Experimentally, unstrained PbF2 (phase not stated) has a static permittivity of 26.3 (298 K). With GGA-PBEsol, we obtain for orthorhombic PbF₂ (+1% biaxial strain in the (010) plane) a static dielectric constant of 37.2.